Simulation summary

Crystal	Symmetry	Case	Theory	Remark	Result
HfIrSn4	P4/nbm, No. 125	-	DFT-r2SCAN	-	share of sunlight that a flat surface absorbs 44 %; plasmonic quality −ε1/ε2 at 633 nm 0.00; reflectance at 633 nm 49 %; transmittance of daylight through a film 10 nm thick 23 %; contrast of the reflectance between polarisations at 633 nm 5 points; mean ε2 of the transitions between bands from 800 to 2500 nm 37.9
α-NaTiO(PO4)	-	-	at 0 K, the Pockels tensor	-	largest clamped Pockels coefficient r 0.00 pm/V; largest clamped n³r over the permittivity along the field 0.00 pm/V; clamped n³r in the best direction 0.0 pm/V
ZrGa2Al	I4/mmm, No. 139	-	DFT-r2SCAN	-	density 6.27 g/cm³; energy above competing phases -13 meV/atom; cohesive energy 4.30 eV/atom; states at Fermi level 0.21 per eV per atom
K3AuGe4	Pmmn	-	Boltzmann equation in r2SCAN	-	mean lattice thermal conductivity at 300 K by the Boltzmann equation in r2SCAN 0.68 W/(m K)
LiThCuAs2	P3m1	-	DFT-r2SCAN	-	static permittivity 22.7
KTh2V3O12	C2/c	-	DFT-r2SCAN	-	net moment 0.00 μB/atom
orthorhombic LiInS2	-	-	r2SCAN, for one domain at 0 K	-	size of the longitudinal piezoelectric coefficient d along c 7.8 pC/N
Tl2AgCuS2	Pccm, No. 49	-	DFT-r2SCAN	-	density 7.87 g/cm³; energy above competing phases 37 meV/atom; cohesive energy 3.10 eV/atom
BaPdTlBi	Cmcm, No. 63	-	r2SCAN+rVV10	-	energy of formation -0.64 eV/atom
demicheleite-(Br) (BiSBr)	Pnma, No. 62	-	derived from G₀W₀@r2SCAN (with r2SCAN's spin-orbit coupling added)	-	calculated mismatch between 2.3 eV and the gap by G0W0 with spin-orbit coupling 0.05 eV
CaIr2In7	I4/mmm, No. 139	-	DFT-r2SCAN	-	density 8.95 g/cm³; energy above competing phases 33 meV/atom; cohesive energy 3.67 eV/atom; states at Fermi level 0.54 per eV per atom
MgZn2-type Na2Ba	-	-	DFT-r2SCAN	-	share of sunlight that a flat surface absorbs 27 %; plasmonic quality −ε1/ε2 at 633 nm 1.98; reflectance at 633 nm 76 %; share of daylight that a film 10 nm thick passes 64 %
B1 ZrC	-	-	DFT-r2SCAN	-	calculated band gap 0.00 eV
MgGaCl3	R3m, No. 160	-	G₀W₀@r2SCAN	-	least direct gap by G0W0 from r2SCAN 6.48 eV; excess of the least direct gap over the band gap by G0W0 from r2SCAN 0.00 eV
ScAgBe4	P-6m2, No. 187	-	DFT-r2SCAN	-	density 4.23 g/cm³; cohesive energy 3.74 eV/atom; states at Fermi level 0.323 per eV per atom
Ba2TcO4(CN)	Cm, No. 8	-	r2SCAN+rVV10	-	net moment 0.00 μB/atom
LiGeP	P63mc	-	DFT-r2SCAN	-	calculated least direct gap 1.74 eV
Ba2PdH6	C2/m, No. 12	-	r2SCAN+rVV10	-	volume 15.0 Å³/atom
Na3TlGeO4	P63, No. 173	temperature: 300	Boltzmann equation in PET-MAD, on a structure that the potential relaxed and DFT didn't	-	share of the lattice thermal conductivity that is tunnelling between modes at 300 K by the Boltzmann equation in a learned potential 17 %; share of the heat-carrying phonons' scattering that is by four-phonon collisions at 300 K by the Boltzmann equation in a learned potential 7 %; free path beyond which half of the heat is carried at 300 K by the Boltzmann equation in a learned potential 40.1 nm; lattice thermal conductivity along a at 300 K by the Boltzmann equation in a learned potential 1.64 W/(m K); lattice thermal conductivity along b at 300 K by the Boltzmann equation in a learned potential 1.64 W/(m K); lattice thermal conductivity along c at 300 K by the Boltzmann equation in a learned potential 2.27 W/(m K)
K2PdF4	C2/m, No. 12	-	r2SCAN with independent particles and HSE06's gap	-	spread of the onset of absorption between polarisations 0.14 eV
NdOs2B2	Fddd	-	DFT-r2SCAN	4f moments left out	net moment 0.00 μB/atom
RaSr2Ca	R-3m, No. 166	-	DFT-PBEsol	-	energy of formation 0.04 eV/atom
Li9MgB9	Cm	-	DFT-r2SCAN	-	energy of formation -0.20 eV/atom
NaTlBi2S4	P2/m, No. 10	-	r2SCAN+rVV10	-	net moment 0.00 μB/atom